| Crystal | Space group | System | Functional | Average volume per atom [A^3/atom] |
|---|---|---|---|---|
| cubic Al₃Ti | - | - | WC | 15.4 |
| hexagonal InRhU | #189 | - | N12 | 20.6 |
| tetragonal Pt₃ReSc₂Si₄ | #115 | - | WC | 16.2 |
| orthorhombic AlGaIn₂N₄ | #44 | -1% (001) biaxial strain | SevenNet-l3i5 (machine-learned potential) | 13.5 |
| rhombohedral SnFe₃Cs₂F₁₂ | #166 | - | PBE+U | 18.1 |
| tetragonal Tl₂PdIr₂FeTi₂ | #115 | - | DFT-PBEsol | 15.5 |
| rhombohedral MnNa₂TeO₆ | #146 | spin-restricted | DFT-r2SCAN | 11.9 |
| InGa4AlP6 | Pmm2 | - | DFT-PBEsol | 21.0 |